Calculated properties

With PBEsol+SOC, we obtain for Ca2CoAu3 (space group C2/m) a N(E) within ~0.4 eV of EF of 0.876 states/eV per atom, a largest local magnetic moment (spin contribution) of 1.044 μ_B and a maximum magnitude of the site-projected orbital moment of 0.119 μ_B.
Calculations on ordered Hf0.25Zr0.75Si2 (space group Pm) with HSE12 yield a N(E) within ~0.4 eV of EF of 0.208 states/eV per atom.
Calculations on CaLaIr3Rh (space group R-3m) (on the lattice of SrCaIr3Rh) with PBEsol yield a N(E) within ~0.4 eV of EF of 0.797 states/eV per atom.
Calculations on SnW2TaS8 (space group P3m1) with r2SCAN+D3(BJ) yield a N(E) within ~0.4 eV of EF of 0.204 states/eV per atom.
Calculations on Ni9Ru2Cr (space group P4/mmm) with r2SCAN yield a N(E) within ~0.4 eV of EF of 0.912 states/eV per atom, a DOS spin polarization near EF of -21.68 %, a Hill-averaged shear modulus GH of 98.33 GPa, a Young's modulus E in the Hill approximation of 254.0 GPa, a C11 of 284.9 GPa and a C12 of 157.7 GPa.
With r2SCAN+rVV10, we obtain for Hf3C2Sb (space group P63/mmc) a N(E) within ~0.4 eV of EF of 0.322 states/eV per atom.
Calculations on Co4FeV3 (space group I4/mmm) (at a pressure of 7.5 GPa) with r2SCAN (remark: doubtful) yield a N(E) within ~0.4 eV of EF of 0.908 states/eV per atom and a largest local magnetic moment (spin contribution) of 2.291 μ_B.
With rev-vdW-DF2, we obtain for Si9C7 (space group P3m1) (using the Ge9C7 cell parameters) (remark: doubtful: a control may not isolate what it is meant to, or may not be quite as described) a N(E) within ~0.4 eV of EF of 0.177 states/eV per atom.
Calculations on MoPdSi (space group Pnma) with PBEsol yield a N(E) within ~0.4 eV of EF of 0.733 states/eV per atom, a Hill-averaged shear modulus GH of 80.38 GPa, a Young's modulus E in the Hill approximation of 216.2 GPa, a polycrystalline Poisson's ratio ν (Hill average) of 0.345, a polycrystalline longitudinal sound velocity of 6.113 km s⁻¹ and a speed of sound (shear waves, polycrystal) of 2.976 km s⁻¹.
With HISS, we obtain for Sc8AsP3Se4 (space group R-3m) a N(E) within ~0.4 eV of EF of 0.300 states/eV per atom.
Calculations on Pt3V2S4Se6 (space group P3m1) ((0001) plane strained biaxially by -1.5%) with r2SCAN+D3(BJ) yield a N(E) within ~0.4 eV of EF of 0.418 states/eV per atom, a DOS spin polarization near EF of 65.68 %, a largest local magnetic moment (spin contribution) of 1.433 μ_B, an energy relative to the unstrained structure of 3.550 meV atom⁻¹ and an average in-plane normal stress (+ tensile, − compressive) of -2.002 GPa.
Calculations on NiPt2Mg (space group P4/mmm) (ferromagnetic (001) sheets with alternating magnetization) with LDA yield a N(E) within ~0.4 eV of EF of 0.977 states/eV per atom and a largest local magnetic moment (spin contribution) of 0.000 μ_B.
With HISS, we obtain for GaAlCo6Si4 (space group P6/mmm) a N(E) within ~0.4 eV of EF of 0.172 states/eV per atom and a largest local magnetic moment (spin contribution) of 1.219 μ_B.
With rVV10, we obtain for W3SnSe5Te3 (space group P3m1) a N(E) within ~0.4 eV of EF of 0.489 states/eV per atom.
With PBEsol, we obtain for Ti4Mn3Fe (space group I4/mmm) (+1.6% uniaxial strain along [001], other dimensions held) a N(E) within ~0.4 eV of EF of 1.086 states/eV per atom, an energy relative to the unstrained structure of 3.607 meV atom⁻¹ and a stress along the uniaxial loading direction (positive for tension) of 5.671 GPa.
With PBEsol, we obtain for AgCuPd6Ca8 (space group Fmm2) ((100) plane strained biaxially by -4.5%) a N(E) within ~0.4 eV of EF of 0.406 states/eV per atom, an energy relative to the unstrained structure of 25.81 meV atom⁻¹ and an average in-plane normal stress (+ tensile, − compressive) of -4.029 GPa.